DFT results

[HSE12s] Mo2 Nb1 Si6 [C222]: computed E_g = 0.00 eV